Simulation summary

Compound & Space group & System & Theory & Result \\
\hline
In2Al3N5 & R-3m, #166 & -1.2% biaxial strain in the (0001) plane & GGA-PBE & ε_zz (z normal to the (0001) plane) 0.396 % \\
TaMnB2 & Amm2 & - & GGA-PBE & net magnetic moment μ 0.47 μ_B/atom \\
Si5C4Ge & I-4, #82 & -1% biaxial strain in the (001) plane & HSE06@PBE & calculated direct band gap 1.670 eV \\
ScTiCu2 & P4/mmm, #123 & - & GGA-PBEsol & a 3.119 Å; lattice constant c 6.290 Å; mass density 5.970 g/cm^3; mean NN distance 2.661 Å; minimum distance from Cu to its nearest neighbors 2.609 Å; distance from Cu to its farthest first-shell neighbor 3.119 Å \\
Ga4PSb2As & Pm, #6 & - & GGA-PBEsol & lowest Γ-point phonon frequency excluding acoustic modes (imaginary reported as negative) 46.57 1/cm \\
Sc2Ru3Fe3C2 & P-4m2, #115 & - & GGA-PBE & atomic volume 12.5 Å3/atom \\
Fe2CoAl & P4/mmm, #123 & - & revPBE & net magnetic moment μ 1.49 μ_B/atom \\
K2Pd3Se4 & Fddd, #70 & - & GGA-PBEsol & enthalpy of formation -0.69 eV atom⁻¹ \\
ZnGeTi2O6 & R3, #146 & -1% biaxial strain in the (0001) plane & PET-MAD-S 1.6 (machine-learned potential) & atomic volume 11.0 Å3/atom \\
PbHgS2 & P3m1, #156 & - & LDA & m_e* 0.18 m0 \\
half-Heusler ZrNiSn & F-43m & +2% biaxial strain in the (001) plane, other dimensions held & PET-MAD-S 1.6 (machine-learned potential) & total energy per atom referenced to zero strain 13.10 meV atom⁻¹; average in-plane stress (σ_xx + σ_yy)/2 (tensile > 0) 5.318 GPa \\
MnBi2Se4 & - & sheet & HSE & calculated energy gap 1.42 eV \\